Simulation summary

PaAs(100) (Fm-3m) with a PaAs2(001) (P4/nmm) overlayer by r2SCAN+rVV10 => work of separation W_sep 2.19 J m-2, shortest distance across the interface 2.79 Å, contact potential difference V_CPD 1.34 eV
Cu(110) (Fm-3m) with a TbAs(100) (Fm-3m) overlayer, lattice match 4 by r2SCAN+rVV10 => work of separation W_sep 1.81 J m-2, shortest distance across the interface 2.31 Å, contact potential difference V_CPD -0.599 eV
Si(100) (Fd-3m) with a PbTe(110) (Fm-3m) overlayer, lattice match 4 by r2SCAN+rVV10 => work of separation W_sep 1.15 J m-2, shortest distance across the interface 2.56 Å, interface dipole potential -0.791 eV
CoGe(110) (C2/m) with an Ag(110) (Fm-3m) overlayer, lattice match 3 by r2SCAN+rVV10 => work of separation W_sep 2.28 J m-2, shortest distance across the interface 2.52 Å, contact potential difference V_CPD -0.629 eV